Crystal, Symmetry, Functional, Calculated lowest direct band-gap energy E_dir [eV]
orthorhombic GaTaO₄, Pbcn, HISS, 5.556